reaction MoO2(acac)2* → MoO2(CH3C(O)CC(CH3)O)(acac)* + H* on Mo(110) precovered with 1.1 acac per nm², 1.75 nm² cell, acac: acetylacetonate; rev-vdW-DF2 (remark: the barrier may be far too high, as the path may not begin at the reactant's lowest pose; the search may have missed a lower arrangement of the layer); C-H distance in the transition state (breaking bond) 1.56 Å; magnitude of the transition state's imaginary frequency (rigid slab) 1119 cm-1; net Bader charge on the adsorbate in the transition state -2.90 e; zero-point correction to the forward barrier -0.14 eV
reaction CHCHCHCCH* + O* → CHCCHCHC* + OH* on the Cu(111) surface; rev-vdW-DF2; C-H distance in the transition state (breaking bond) 1.40 Å; H-O distance in the transition state (forming bond) 1.27 Å; magnitude of the transition state's imaginary frequency (rigid slab) 1598 cm-1; net Bader charge on the adsorbate in the transition state -1.81 e; zero-point correction to the forward barrier -0.14 eV
CH3CH(CH3)CH3(ads) → CH3CH(CH2)CH3(ads) + H(ads) on Al-terminated D023-ZrAl3(110); rev-vdW-DF2; C-H distance in the transition state (breaking bond) 1.61 Å; magnitude of the transition state's imaginary frequency (rigid slab) 1227 cm-1; net Bader charge on the adsorbate in the transition state -0.91 e; zero-point correction to the forward barrier -0.18 eV
the reaction cyclo[C(CH3)CH2CH2CHCH]* → MeCpH* + H* on Hf/N-terminated HfN(100), MeCpH: 1-methylcyclopentadiene; rev-vdW-DF2; C-H distance in the transition state (breaking bond) 1.83 Å; magnitude of the transition state's imaginary frequency (rigid slab) 701 cm-1; net Bader charge on the adsorbate in the transition state -0.77 e; zero-point correction to the forward barrier -0.17 eV
cyclo[C(CH2O)CHCHCHCH](ads) + O(ads) → cyclo[C(CHO)CHCHCHCH](ads) + OH(ads) on Pt(111); rev-vdW-DF2; C-H distance in the transition state (breaking bond) 1.29 Å; H-O distance in the transition state (forming bond) 1.30 Å; magnitude of the transition state's imaginary frequency (rigid slab) 1172 cm-1; net Bader charge on the adsorbate in the transition state -0.70 e; zero-point correction to the forward barrier -0.16 eV
the reaction CH3C(CH2)CH3* → CH3C(CH2)CH2* + H* on Al/Ru-terminated RuAl(110); rev-vdW-DF2; C-H distance in the transition state (breaking bond) 1.39 Å; magnitude of the transition state's imaginary frequency (rigid slab) 547 cm-1; net Bader charge on the adsorbate in the transition state -0.31 e; zero-point correction to the forward barrier -0.11 eV
CH3CHCHC(a) → CH2CHCHC(a) + H(a) on the Al-terminated (10-11) face of Ni2Al3; rev-vdW-DF2; C-H distance in the transition state (breaking bond) 1.66 Å; magnitude of the transition state's imaginary frequency (rigid slab) 968 cm-1; net Bader charge on the adsorbate in the transition state -2.79 e; zero-point correction to the forward barrier -0.17 eV
CH3CH2OH(ads) → CH2CH2OH(ads) + H(ads) on acetylacetonate-covered Rh(111) (1.9 ligands/nm²), 1.57 nm² cell, acac: acetylacetonate; rev-vdW-DF2; C-H distance in the transition state (breaking bond) 1.58 Å; magnitude of the transition state's imaginary frequency (rigid slab) 763 cm-1; net Bader charge on the adsorbate in the transition state 0.07 e; zero-point correction to the forward barrier -0.15 eV
the reaction cyclo[C(CH2CH3)(O)CHCHCHCH]* + O* → cyclo[C(CH2CH3)(O)CHCCHCH]* + OH* on Ir(100); rev-vdW-DF2 (remark: the barrier may be too low, as DFT didn't follow the whole path); C-H distance in the transition state (breaking bond) 1.63 Å; H-O distance in the transition state (forming bond) 1.06 Å; magnitude of the transition state's imaginary frequency (rigid slab) 154 cm-1; net Bader charge on the adsorbate in the transition state -1.12 e; zero-point correction to the forward barrier -0.12 eV
reaction CH* → C* + H* on Si-terminated tetragonal WSi2(112) precovered with 12.1 O per nm², lateral cell area: 1.24 nm²; rev-vdW-DF2 (remark: the surface itself rearranges; the layer rearranges into a higher form than its reference, and a lower one may exist; may include a further rebuilding of the surface); C-H distance in the transition state (breaking bond) 1.90 Å; magnitude of the transition state's imaginary frequency (rigid slab) 296 cm-1; net Bader charge on the adsorbate in the transition state -1.87 e; zero-point correction to the forward barrier -0.13 eV
loss of one H atom from adsorbed CH3CH2I to the Ru(0001) surface, leaving CH2CH2I* and H*, at a CH2CHCHCH2 precoverage of 2.0 per nm², lateral cell area: 1.02 nm²; rev-vdW-DF2 (remark: the saddle is mainly another motion than the bond's breaking; further bonds break past the saddle); C-H distance in the transition state (breaking bond) 1.15 Å; magnitude of the transition state's imaginary frequency (rigid slab) 61 cm-1; net Bader charge on the adsorbate in the transition state -0.13 e; zero-point correction to the forward barrier -0.07 eV
CH3CH(CH3)NCHCH3(a) → CH3CH(CH3)NCCH3(a) + H(a) on the Al-terminated (100) face of NiAl; rev-vdW-DF2; C-H distance in the transition state (breaking bond) 1.50 Å; magnitude of the transition state's imaginary frequency (rigid slab) 702 cm-1; net Bader charge on the adsorbate in the transition state -1.58 e; zero-point correction to the forward barrier -0.15 eV